First-principles data

With rVV10, we obtain for Li incorporated on the Ag sublattice in AgAl₇ intermetallic in Fm-3m (1 in every 4 substituted) a substitution energy E_sub of -0.41 eV.